Computed values

Compound  Space group  Functional  Harmonic mean of the directional hole effective masses [mₑ]  Mixing energy relative to Cd2SeS and Cd2TeSe in the P3m1 structure [meV atom⁻¹]
Cd8TeSe4S3  P3m1  DFT-r2SCAN  0.311  2.283